Calculated properties

Q: What does r2SCAN give for nitinol [P2₁/c] (spin polarization neglected)?
A: The volumetric mass density is 6.65 g/cm^3, the E_coh is 5.04 eV/atom and the N(E_F) is 0.914 per eV per atom.
When TiNi (austenite, Pm-3m) is measured, the density is 6.45 g/cm³ (typical value for wire).

Task: estimate the HSE06 result for sodium orthoborate [P6₃/m].
Answer: theoretical smallest direct gap 4.45 eV